Simulation summary

Formula & Case & Functional & Remark & Result \\
\hline
yttrium-doped tetragonal ZrO$_{2}$ (space group P42/nmc) with Y on 6.25% of its cation sites and compensating vacancies on 1.56% of its O sites & on a (111) polar-phase template at -2% epitaxial strain, in its own energetically favored orientation, one Zr$_{30}$Y$_{2}$O$_{63}$ quasirandom configuration & r2SCAN+rVV10 & - & Q$_{Bader}$(Y), mean 2.26 e; Q$_{Bader}$(Zr), mean 2.69 e; Q$_{Bader}$(O), mean -1.35 e \\
F⁻ formation from gaseous SnF$_{4}$(AsH$_{3}$) by electron-induced ion-pair dissociation, leaving SnF$_{3}$(AsH$_{3}$)⁺ & - & r2SCAN-D4//ωB97X-D3(BJ) & not checked against measurements & thermodynamic threshold (T = 0 K) 9.13 eV \\
Al at the Σ9 (221)[1-10] symmetric tilt grain boundary in bcc Mo & substituting for Mo 0.8 Å from the boundary plane, one solute atom per 0.89 nm² & r²SCAN & this method missed its lab check & dopant or impurity segregation energy, bulk Mo substitutional site as zero (negative if trapped) -0.23 eV \\
amorphous In-Ga-Zn oxide (In:Ga:Zn = 5:1:3) & O atom (bonded to 3 In and 1 Zn at 2.11 to 2.35 Å), defect-free, quenched sample 1 & HSE06 on r2SCAN geometries & such values missed their lab check; a learned potential made the glass & oxygen-17 quadrupolar coupling C_Q 4.04 MHz \\
silicon (100) surface (2×1) whose dimers each carry one hydrogen atom and one NH$_{2}$ group, with all the groups on the same side of the row & Cl atom (bonded to Si of the surface) of reacted ClF3 (split into Cl (on Si) and 3 × F (on Si)), at a coverage of 0.85/nm² & r2SCAN ΔSCF on r2SCAN+rVV10 geometries & other products may be lower & Cl 2p3/2 core ionization energy (relative to the vacuum level of the surface with no adsorbate, calibrated using one experimental peak) 204.13 eV \\
O vacancy with added S near the amorphous Al$_{2}$O$_{3}$/amorphous InGa$_{3}$Zn$_{2}$O$_{8}$ interface & 0.7 Å from interface 1 on the amorphous Al$_{2}$O$_{3}$ side & HSE06 & one site in one model; one charge is only metastable; includes a wider rearrangement of the stack; an unsure charge correction; its depth differs with its charge; this method missed its lab check & ε(+2/+1) − E$_{VBM}$, a-InGa$_{3}$Zn$_{2}$O$_{8}$ 4.47 eV \\
4H-SiC (P63mc) with Sb on 2.08% of the Si sites (1.0×10²¹ cm⁻³) & periodic array of neutral dopants, site beside 4 C (hexagonal), at the undoped r2SCAN lattice, site symmetry 3m, no spin-orbit coupling & LAK on r2SCAN geometries & not checked against measurements; another form is close in energy, and other methods may prefer it & electron Fermi energy referenced to the conduction band edge 0.330 eV \\
wurtzite GaN with Ca on 8.33% of the cation sites and Si on 8.33% of the cation sites & (0001) film at +2% biaxial strain, one quasi-random Ga40Ca4Si4N48 cell & r²SCAN & not checked against measurements & a-axis length 3.273 Å; lattice constant c 5.159 Å \\
amorphous indium gallium zinc oxide with an atomic ratio of In:Ga:Zn = 2:2:1 & In atom (bonded to 6 O; 3.06 Å from the defect) at interstitial H (charge -1; as a hydroxyl; nearest metals Ga at 2.7 Å, In at 2.7 Å, In at 2.8 Å, In at 2.9 Å and In at 3.1 Å) & HSE06 on r2SCAN geometries & such values missed their lab check, which had only other elements; a learned potential made the glass; metals trap two of the electrons, and in HSE06 such forms are almost never as stable as charge +1 & indium-115 quadrupolar coupling C_Q 224 MHz \\
beta-silicon carbide & Nb dopant on a C site, charge state +3, Nb relaxed off-center, resembling an interstitial–vacancy pair & HSE06 (partly with r2SCAN force constants) + T-matrix & not checked against measurements; the defect's scattering is probably a little low; a weak resonance can come from the cell's size & resonance frequency for phonon scattering 4.6 THz \\
sinoite (disilicon dinitride oxide) & Ti dopant on a Si site, spin-1/2 center with charge -1 and roughly C1 symmetry & DD-PBE0 on HSE06 geometries & - & total net spin on nitrogen atoms 0.07 electrons; total net spin on oxygen atoms 0.02 electrons; total net spin on silicon atoms 0.04 electrons; total net spin on titanium atoms 0.88 electrons \\
Al(CH$_{3}$)$_{2}$Br adsorbed on the Al/Sc termination of Al$_{3}$Sc(111) & - & r2SCAN+rVV10//rev-vdW-DF2 & the same calculation in rev-vdW-DF2 missed its lab check on binding energies; some starts fell apart, so it may be short-lived & G$_{ads}$ (harmonic), 10 Pa, 200 °C -0.19 eV; G$_{ads}$ (harmonic), 10 Pa, 300 °C 0.08 eV; G$_{ads}$ (harmonic), 10 Pa, 400 °C 0.35 eV \\